First-principles data

crystal	symmetry	case	theory	remark	net spin on the atom (in its Voronoi cell) [electrons]
diamond cubic silicon	Fd-3m	substitutional arsenic next to substitutional zinc, charge +1, spin 1, about C3v symmetry, nucleus: Si with 4 Si at 2.33 to 2.36 Å, 3.86 Å from the atom with the most spin, mean of 3 alike	DD-PBE0 on HSE06 geometries	the ground state is unsure; probably depends on the cell's size	0.013